Task: estimate the PBEsol+DMFT result for CrNbWN₃ (P3m1) (remark: not the ground state).
Answer: maximum long-time d-shell magnetic moment in the paramagnetic phase 1.450 μB, max. instantaneous d moment 2.364 μB and quasiparticle mass renormalization 2.290

Q: What does PBEsol+DMFT give for BeMn3S4 (Cm)?
A: The maximum long-time d-shell magnetic moment in the paramagnetic phase is 4.664 μB and the max. instantaneous d moment is 4.699 μB.

Q: What does PBEsol+DMFT give for Mo₂Co₃Cu (R3̄m)?
A: The maximum long-time d-shell magnetic moment in the paramagnetic phase is 0.428 μB, the max. instantaneous d moment is 1.802 μB and the quasiparticle mass renormalization is 1.548.

Q: What does PBEsol+DMFT give for NbSi₄C₅ (I4̄)?
A: The maximum long-time d-shell magnetic moment in the paramagnetic phase is 0.296 μB, the max. instantaneous d moment is 1.648 μB and the quasiparticle mass renormalization is 1.177.

Task: estimate the PBEsol+DMFT result for TaVSn (Imma).
Answer: maximum long-time d-shell magnetic moment in the paramagnetic phase 0.288 μB, max. instantaneous d moment 1.897 μB and quasiparticle mass renormalization 1.185

Task: estimate the PBEsol+DMFT result for CaYRh₂ (P4/mmm).
Answer: maximum long-time d-shell magnetic moment in the paramagnetic phase 0.039 μB, max. instantaneous d moment 1.088 μB and quasiparticle mass renormalization 1.065

Q: What does PBEsol+DMFT give for TaMo2CN2 (Cm)?
A: The maximum long-time d-shell magnetic moment in the paramagnetic phase is 0.099 μB, the max. instantaneous d moment is 1.680 μB and the quasiparticle mass renormalization is 1.085.

Q: What does PBEsol+DMFT give for RuRhPt₂Al₄ (P4mm)?
A: The maximum long-time d-shell magnetic moment in the paramagnetic phase is 0.062 μB, the max. instantaneous d moment is 1.352 μB and the quasiparticle mass renormalization is 1.053.

Q: What does PBEsol+DMFT give for SrCa₂LaNi (P4/mmm)?
A: The maximum long-time d-shell magnetic moment in the paramagnetic phase is 0.024 μB, the max. instantaneous d moment is 0.922 μB and the quasiparticle mass renormalization is 1.023.

Q: What does PBEsol+DMFT give for MgHfPd2 (Fm-3m) (+2% biaxial strain in the (111) plane)?
A: The maximum long-time d-shell magnetic moment in the paramagnetic phase is 0.015 μB, the max. instantaneous d moment is 0.713 μB and the quasiparticle mass renormalization is 1.007.

Q: What does PBEsol+DMFT give for WVSi₄ (P4/nmm)?
A: The maximum long-time d-shell magnetic moment in the paramagnetic phase is 0.165 μB, the max. instantaneous d moment is 1.823 μB and the quasiparticle mass renormalization is 1.141.

Q: What does PBEsol+DMFT give for MnCo2Sn (Fm-3m)?
A: The maximum long-time d-shell magnetic moment in the paramagnetic phase is 3.560 μB and the max. instantaneous d moment is 3.708 μB.